Pd3YLa (Cmcm) by r2SCAN → electric field gradient (EFG) Vzz at lanthanum nuclei 2.74 ×10²¹ V/m², ηQ(La) 0.26, absolute value of the nuclear quadrupole coupling constant of lanthanum 13.7 MHz, highest La NQR frequency 2.91 MHz, electric field gradient (EFG) Vzz at yttrium nuclei -1.48 ×10²¹ V/m², ηQ(Y) 0.45
GaCr3C (Pm-3m) by r2SCAN → electric field gradient (EFG) Vzz at chromium nuclei -7.25 ×10²¹ V/m², ηQ(Cr) 0.00, absolute value of the nuclear quadrupole coupling constant of chromium 26.3 MHz, highest Cr NQR frequency 13.1 MHz, electric field gradient (EFG) Vzz at gallium nuclei 0.00 ×10²¹ V/m², electric field gradient (EFG) Vzz at carbon nuclei 0.00 ×10²¹ V/m²
Rb2PtC2 (P-3m1) by r2SCAN → electric field gradient (EFG) Vzz at rubidium nuclei 6.28 ×10²¹ V/m², ηQ(Rb) 0.00, absolute value of the nuclear quadrupole coupling constant of rubidium 20.3 MHz, highest Rb NQR frequency 10.1 MHz, electric field gradient (EFG) Vzz at carbon nuclei -4.59 ×10²¹ V/m², ηQ(C) 0.00
Zn4CuLa2Si3 (P-4m2) by r2SCAN → electric field gradient (EFG) Vzz at lanthanum nuclei -6.12 ×10²¹ V/m², ηQ(La) 0.76, absolute value of the nuclear quadrupole coupling constant of lanthanum 30.5 MHz, highest La NQR frequency 6.13 MHz, electric field gradient (EFG) Vzz at copper nuclei -3.83 ×10²¹ V/m², ηQ(Cu) 0.00
Y3Sb2S (Immm) by r2SCAN+rVV10 → electric field gradient (EFG) Vzz at antimony nuclei -1.12 ×10²¹ V/m², ηQ(Sb) 0.72, absolute value of the nuclear quadrupole coupling constant of antimony 14.7 MHz, highest Sb NQR frequency 4.08 MHz, electric field gradient (EFG) Vzz at sulfur nuclei -1.44 ×10²¹ V/m², ηQ(S) 0.00
Ba2CoPtN (P4/mmm) by r2SCAN → electric field gradient (EFG) Vzz at barium nuclei 21.5 ×10²¹ V/m², ηQ(Ba) 0.98, absolute value of the nuclear quadrupole coupling constant of barium 123 MHz, highest Ba NQR frequency 70.4 MHz, electric field gradient (EFG) Vzz at cobalt nuclei -2.04 ×10²¹ V/m², ηQ(Co) 0.00
GaRhBa (P213) by r2SCAN → electric field gradient (EFG) Vzz at gallium nuclei 10.8 ×10²¹ V/m², ηQ(Ga) 0.00, absolute value of the nuclear quadrupole coupling constant of gallium 44.5 MHz, highest Ga NQR frequency 22.3 MHz
Sr6As2PI3 (C2/m) by r2SCAN+rVV10 → electric field gradient (EFG) Vzz at arsenic nuclei 3.61 ×10²¹ V/m², ηQ(As) 0.00, absolute value of the nuclear quadrupole coupling constant of arsenic 27.2 MHz, highest As NQR frequency 13.6 MHz, electric field gradient (EFG) Vzz at phosphorus nuclei 1.52 ×10²¹ V/m², ηQ(P) 0.01
ScCuCsTe3 (P21/m) by r2SCAN+rVV10 → electric field gradient (EFG) Vzz at cesium nuclei -7.02 ×10²¹ V/m², ηQ(Cs) 0.78, absolute value of the nuclear quadrupole coupling constant of cesium 0.582 MHz, highest Cs NQR frequency 0.117 MHz, electric field gradient (EFG) Vzz at copper nuclei -2.85 ×10²¹ V/m², ηQ(Cu) 0.72
BaCaMg2Si2 (P-3m1) by r2SCAN → electric field gradient (EFG) Vzz at silicon nuclei 0.52 ×10²¹ V/m², ηQ(Si) 0.00
Ca2SrTeO6 (P21/c) by r2SCAN → electric field gradient (EFG) Vzz at strontium nuclei -9.02 ×10²¹ V/m², ηQ(Sr) 0.50, absolute value of the nuclear quadrupole coupling constant of strontium 66.5 MHz, highest Sr NQR frequency 10.9 MHz, electric field gradient (EFG) Vzz at calcium nuclei -3.21 ×10²¹ V/m², ηQ(Ca) 0.87
Rb2ZnPH (P21/m) by r2SCAN+rVV10 → electric field gradient (EFG) Vzz at zinc nuclei 15.7 ×10²¹ V/m², ηQ(Zn) 0.36, absolute value of the nuclear quadrupole coupling constant of zinc 46.4 MHz, highest Zn NQR frequency 13.6 MHz, electric field gradient (EFG) Vzz at phosphorus nuclei 2.37 ×10²¹ V/m², ηQ(P) 0.41
Sn3GaMg4Sr2 (P-4m2) by r2SCAN → electric field gradient (EFG) Vzz at strontium nuclei 1.77 ×10²¹ V/m², ηQ(Sr) 0.34, absolute value of the nuclear quadrupole coupling constant of strontium 13.0 MHz, highest Sr NQR frequency 2.15 MHz, electric field gradient (EFG) Vzz at gallium nuclei -10.6 ×10²¹ V/m², ηQ(Ga) 0.00
C13H14N2O2S (P21) by r2SCAN+rVV10 → electric field gradient (EFG) Vzz at sulfur nuclei -1.57 ×10²¹ V/m², ηQ(S) 0.40, absolute value of the nuclear quadrupole coupling constant of sulfur 2.64 MHz, highest S NQR frequency 1.35 MHz
Ag5Hf (C2/m) by r2SCAN → electric field gradient (EFG) Vzz at hafnium nuclei 11.2 ×10²¹ V/m², ηQ(Hf) 0.85, absolute value of the nuclear quadrupole coupling constant of hafnium 916 MHz, highest Hf NQR frequency 181 MHz
LiLa2AsO6 (C2/m) by r2SCAN → electric field gradient (EFG) Vzz at lithium nuclei 0.019 ×10²¹ V/m², ηQ(Li) 0.41, absolute value of the nuclear quadrupole coupling constant of lithium 0.018 MHz, highest Li NQR frequency 0.009 MHz, electric field gradient (EFG) Vzz at lanthanum nuclei -6.35 ×10²¹ V/m², ηQ(La) 0.79
Cs2NbBr6 (Fm-3m) by r2SCAN+rVV10 → electric field gradient (EFG) Vzz at cesium nuclei -1.11 ×10²¹ V/m², ηQ(Cs) 0.00, absolute value of the nuclear quadrupole coupling constant of cesium 0.092 MHz, highest Cs NQR frequency 0.020 MHz, electric field gradient (EFG) Vzz at niobium nuclei -13.9 ×10²¹ V/m², ηQ(Nb) 0.00
In2CdNa (Cmcm) by r2SCAN → electric field gradient (EFG) Vzz at sodium nuclei 0.29 ×10²¹ V/m², ηQ(Na) 0.30, absolute value of the nuclear quadrupole coupling constant of sodium 0.718 MHz, highest Na NQR frequency 0.364 MHz, electric field gradient (EFG) Vzz at cadmium nuclei 3.47 ×10²¹ V/m², ηQ(Cd) 0.68
Ag2Yb (I4/mmm) by r2SCAN → electric field gradient (EFG) Vzz at silver nuclei -1.15 ×10²¹ V/m², ηQ(Ag) 0.08
FeSrF5 (C2/c) by r2SCAN+U → electric field gradient (EFG) Vzz at strontium nuclei 3.08 ×10²¹ V/m², ηQ(Sr) 0.73, absolute value of the nuclear quadrupole coupling constant of strontium 22.7 MHz, highest Sr NQR frequency 3.62 MHz, electric field gradient (EFG) Vzz at iron nuclei -6.95 ×10²¹ V/m², ηQ(Fe) 0.98
PtNiLa2N (P4/mmm) by r2SCAN → electric field gradient (EFG) Vzz at lanthanum nuclei -25.5 ×10²¹ V/m², ηQ(La) 0.13, absolute value of the nuclear quadrupole coupling constant of lanthanum 127 MHz, highest La NQR frequency 27.1 MHz, electric field gradient (EFG) Vzz at nickel nuclei -5.02 ×10²¹ V/m², ηQ(Ni) 0.00
LaVNiP2 (I-4m2) by r2SCAN → electric field gradient (EFG) Vzz at lanthanum nuclei -3.21 ×10²¹ V/m², ηQ(La) 0.00, absolute value of the nuclear quadrupole coupling constant of lanthanum 16.0 MHz, highest La NQR frequency 3.42 MHz, electric field gradient (EFG) Vzz at vanadium nuclei 0.87 ×10²¹ V/m², ηQ(V) 0.00
ScCu5Ga2 (P4/mmm) by r2SCAN → electric field gradient (EFG) Vzz at scandium nuclei -1.11 ×10²¹ V/m², ηQ(Sc) 0.00, absolute value of the nuclear quadrupole coupling constant of scandium 5.88 MHz, highest Sc NQR frequency 1.26 MHz
CaCuTiP3O12 (R3c) by r2SCAN → electric field gradient (EFG) Vzz at phosphorus nuclei 1.45 ×10²¹ V/m², ηQ(P) 0.69
Sn3Zn2Ba3 (Cmcm) by r2SCAN → electric field gradient (EFG) Vzz at zinc nuclei -1.80 ×10²¹ V/m², ηQ(Zn) 0.35, absolute value of the nuclear quadrupole coupling constant of zinc 5.32 MHz, highest Zn NQR frequency 1.56 MHz
HgFr2F6 (Fm-3m) by r2SCAN → electric field gradient (EFG) Vzz at francium nuclei 0.00 ×10²¹ V/m², electric field gradient (EFG) Vzz at fluorine nuclei 20.3 ×10²¹ V/m², ηQ(F) 0.00
TaRhNiO6 (P42nm) by r2SCAN+U → electric field gradient (EFG) Vzz at tantalum nuclei 14.3 ×10²¹ V/m², ηQ(Ta) 0.26, absolute value of the nuclear quadrupole coupling constant of tantalum 1097 MHz, highest Ta NQR frequency 234 MHz
PdSi (P4/nmm) by r2SCAN → electric field gradient (EFG) Vzz at palladium nuclei -4.30 ×10²¹ V/m², ηQ(Pd) 0.00, absolute value of the nuclear quadrupole coupling constant of palladium 68.6 MHz, highest Pd NQR frequency 20.6 MHz, electric field gradient (EFG) Vzz at silicon nuclei -3.43 ×10²¹ V/m², ηQ(Si) 0.00
alpha-Cu7PSe6 by r2SCAN → electric field gradient (EFG) Vzz at phosphorus nuclei 0.21 ×10²¹ V/m², ηQ(P) 0.51
PtPd4MgAs (P4/mmm) by r2SCAN → electric field gradient (EFG) Vzz at magnesium nuclei 0.15 ×10²¹ V/m², ηQ(Mg) 0.00, absolute value of the nuclear quadrupole coupling constant of magnesium 0.700 MHz, highest Mg NQR frequency 0.210 MHz, electric field gradient (EFG) Vzz at arsenic nuclei 2.46 ×10²¹ V/m², ηQ(As) 0.00
Ti2Cu2Nd2Ba2O11 (P4/mmm) by r2SCAN+U → electric field gradient (EFG) Vzz at barium nuclei 4.64 ×10²¹ V/m², ηQ(Ba) 0.00, absolute value of the nuclear quadrupole coupling constant of barium 26.5 MHz, highest Ba NQR frequency 13.2 MHz, electric field gradient (EFG) Vzz at copper nuclei -10.9 ×10²¹ V/m², ηQ(Cu) 0.00
InRbCs2F6 (Fm-3m) by r2SCAN → electric field gradient (EFG) Vzz at cesium nuclei 0.00 ×10²¹ V/m², electric field gradient (EFG) Vzz at rubidium nuclei 0.00 ×10²¹ V/m², electric field gradient (EFG) Vzz at indium nuclei 0.00 ×10²¹ V/m², electric field gradient (EFG) Vzz at fluorine nuclei 6.08 ×10²¹ V/m², ηQ(F) 0.00